Computed values

When Ba2O6ScTa in Pmm2 (+3% uniaxial strain along [100]) is calculated with DFT (r2SCAN), the average volume per atom is 14.3 Å^3/atom. When Cl2Li5PS4 in Amm2 (+1% biaxial strain in the (001) plane, other dimensions held) is calculated with DFT (PBE), the conduction-band effective mass is 1.29 mₑ. When Sc2In3Al3N8 in Cmm2 is calculated with DFT (PBE), the lowest zone-center optical phonon frequency (negative if imaginary) is 97.04 1/cm, the average high-frequency dielectric constant is 6.388 and the zero-frequency electronic refractive index (directional average) is 2.527. When AgBO2 in P21/c is calculated with DFT (PBEsol), the average distance from the Ag site to its 4 nearest neighbors is 2.416 Å. We ran SevenNet-l3i5 (machine-learned potential) on InLiSe2 in P-4m2 and found that its lowest zone-center optical phonon frequency (negative if imaginary) is 64.62 1/cm. When C2GeSn3 in P3m1 is calculated with PET-MAD-S 1.6 (machine-learned potential), the elastic modulus C44 is 40.30 GPa, the Poisson's ratio ν_H in the Hill approximation is 0.280, the Vickers hardness (empirical model) is 6.911 GPa, the polycrystalline longitudinal elastic wave velocity v_l is 4.839 km s⁻¹, the aggregate shear-wave velocity V_S is 2.675 km s⁻¹ and the θ_D^el is 329.2 K. We ran DFT (r2SCAN) on Ge2MoRu in P21 and found that its a-axis lattice constant is 4.918 Å, its b-axis lattice constant is 4.882 Å, its c is 4.934 Å, its ρ is 9.595 g cm⁻³, its average nearest-neighbour interatomic distance is 2.470 Å and its angle between the a and c axes of the conventional cell is 90.42 °. When CGe7 in Cm is calculated with PBE+D3, the heat of formation is 0.30 eV per atom.